Computed values

4H-silicon carbide, substitutional Mg impurity at the Si site neighboring an interstitial F atom (Mg_Si–F_i), 4H polytype, charge +1, spin 1, on the quasi-cubic site of Si, about Cs symmetry, nucleus: C with 3 Si at 1.83 to 1.85 Å and 1 Mg at 2.03 Å, 3.59 Å from the atom with the most spin; hybrid DFT (HSE06); smallest-magnitude principal value of the ¹³C hyperfine tensor 0.33 MHz; middle principal component of the carbon-13 HFC tensor (ordered by magnitude) -0.56 MHz; largest-magnitude principal value of the ¹³C hyperfine tensor 30.8 MHz; core spin-polarisation contribution to the ¹³C Fermi contact term -12.3 MHz